Within DFT-LDA, bismuth on the silicon site (BiSi) in hexagonal WSi$_{2}$ (1 in 18) (remark: doubtful: it includes the strain energy of another functional's geometry) is found to have a substitutional energy of 4.87 eV. The (100) surface plane of strontium sulfide SrS$_{3}$ (space group Aea2, No. 41) (6.7 Å film) was studied in DFT-LDA, where its VBM depth below vacuum equals 4.88 eV. the Ag-Cu-Zn compound Ag$_{3}$CuZn$_{12}$ (space group P4/mmm, No. 123) was studied in r²SCAN, where its unit cell dimension a equals 3.871 Å and its unit-cell parameter c equals 15.35 Å. Indium on the gallium site (InGa) in Co-Ga-Al compound Co$_{3}$GaAl$_{3}$ (space group R$\bar{3}$m, No. 166) (1 in 4) was studied in r²SCAN (remark: doubtful), where its substitutional energy equals 1.03 eV. Within MS-B86bl, a (100)-cut slab of Zr-Pt-Cu compound Zr$_{4}$PtCu (about 10 Å thick) is found to have a computed band gap E$_{g}$ of 0.00 eV. Within GGA-PBEsol, zirconium on the lanthanum site (Zr$_\text{La}$) in lanthanum vanadium oxide LaVO$_{3}$ (space group R$\bar{3}$c, No. 167) (1 in 6) (remark: not the ground state) is found to have a unit cell dimension a of 5.449 Å, a unit-cell parameter c of 13.54 Å, a mean dopant-site bond length (CN = 3) of 2.091 Å and a change in average atomic volume of -0.670 %. MoIr5RhGa (space group Pmmm) was studied in GGA-PBEsol, where its aggregate compressional wave velocity V$_{P}$ equals 5.540 km/s, its transverse wave speed c$_{T}$ in a polycrystalline solid equals 3.097 km/s and its Debye characteristic temperature from elastic data equals 425.3 K. the Sc-Co-Al compound Sc$_{2}$CoAl$_{3}$ (space group P6$_{3}$/mmc, No. 194) was studied in GGA-PBEsol, where its ΔH$_{f}$ equals -0.55 eV/atom.